compound; space group; system; method; E_form [eV]
In5AlAs5Sb; P3m1; neutral As vacancy (site 5 of 5), 36-atom cell, from the pure elements; PET-OMat-S (machine-learned potential); 2.44